CsHgPO4 [I-4] by GGA-PBE -> magnetic moment per atom 0.00 μB/atom
orthorhombic Ga₂NiY [No. 63] by GGA-PBE -> magnetic moment per atom 0.00 μB/atom
cubic Ru₂TaSc [No. 225] by r²SCAN -> magnetic moment per atom 0.00 μB/atom
MgMnFeF6 [C2/m] by r2SCAN+U -> magnetic moment per atom 0.56 μB/atom
orthorhombic Y(OH)Se·H₂O [No. 28] by r2SCAN+rVV10 -> magnetic moment per atom 0.00 μB/atom
orthorhombic CuAgCs₂O₄ [No. 38] by r²SCAN -> magnetic moment per atom 0.00 μB/atom
BaMgHgAs2 [I-4m2] by r2SCAN+rVV10 -> magnetic moment per atom 0.00 μB/atom
monoclinic SnNa₂S₃ [No. 12] by HSEsol -> magnetic moment per atom 0.00 μB/atom
triclinic Mn₂F₇ [No. 2] by r2SCAN+rVV10 -> magnetic moment per atom 0.00 μB/atom
triclinic VFeCu₂O₄ [No. 2] by r2SCAN+U -> magnetic moment per atom 0.00 μB/atom
tetragonal BeNiMn₂ [No. 123] by r2SCAN+rVV10 -> magnetic moment per atom 0.00 μB/atom
triclinic Sr₂C₄O₄N₄ [No. 1] by r2SCAN+rVV10 -> magnetic moment per atom 0.00 μB/atom